With PET-MAD-S 1.6 (machine-learned potential), we obtain for a 2D slab of SnPtS2Se2 (biaxially strained in plane by +2.4%) a strain-induced change in total energy of 13.26 meV/atom and an avg. in-plane σ_2D (tension > 0) of 2.148 N/m.

Calculations on w-boron nitride (P6_3mc, no. 186) (+3% (0001) biaxial strain) with GGA-PBEsol yield a strain-induced change in total energy of 33.04 meV/atom and a mean in-plane stress (negative in compression) of 28.27 GPa.

With GGA-PBEsol, we obtain for PbSnSeTe (P4/mmm, no. 123) (-3% (001) biaxial strain) a strain-induced change in total energy of 27.11 meV/atom and a mean in-plane stress (negative in compression) of -5.109 GPa.

With PET-OMat-S (machine-learned potential), we obtain for a 2D slab of AlB3N2P2 (biaxially strained in plane by +1.5%) a strain-induced change in total energy of 5.979 meV/atom and an avg. in-plane σ_2D (tension > 0) of 3.043 N/m.

With Stillinger-Weber (force field), we obtain for CdHgSe2 (R3m, no. 160) (-3% (0001) biaxial strain, out-of-plane dimension fixed) a strain-induced change in total energy of 20.47 meV/atom and a mean in-plane stress (negative in compression) of -4.139 GPa.

Calculations on Sc2V2GeSi (P4mm, no. 99) (+2% axial strain in the [100] direction) with PET-OMat-S (machine-learned potential) yield a strain-induced change in total energy of -0.177 meV/atom and a σ (uniaxial, tension positive) of -0.106 GPa.

With PET-OMat-S (machine-learned potential), we obtain for KCoO2 (Cmme, no. 67) (+2% (110) biaxial strain, out-of-plane dimension fixed) a strain-induced change in total energy of 5.360 meV/atom and a mean in-plane stress (negative in compression) of 2.707 GPa.

With GGA-PBEsol, we obtain for chalcopyrite magnesium silicon nitride (-1.2% (001) biaxial strain) a strain-induced change in total energy of 1.608 meV/atom and a mean in-plane stress (negative in compression) of -2.002 GPa.

With MACE-MPA-0+D3(BJ) (machine-learned potential), we obtain for Mo4SeS7 (Cm, no. 8) (+0.75% (001) biaxial strain) a strain-induced change in total energy of 1.128 meV/atom and a mean in-plane stress (negative in compression) of 1.321 GPa.

Calculations on Mo4S3Se4Te (Pm, no. 6) (+0.5% axial strain in the [010] direction) with GFN1-xTB (tight binding) (remark: doubtful: it relaxed to a cell whose proportions differ from the given one's by over 8%) yield a strain-induced change in total energy of 0.178 meV/atom and a σ (uniaxial, tension positive) of 0.609 GPa.

Calculations on Ti3Mo5N8 (Pmm2, no. 25) (+1.5% axial strain in the [001] direction) with PET-MAD-S 1.6 (machine-learned potential) yield a strain-induced change in total energy of 2.230 meV/atom and a σ (uniaxial, tension positive) of 5.007 GPa.

With PET-MAD-S 1.6 (machine-learned potential), we obtain for Hf3CN2 (P6_322, no. 182) (+1.6% (0001) biaxial strain) a strain-induced change in total energy of 9.880 meV/atom and a mean in-plane stress (negative in compression) of 8.080 GPa.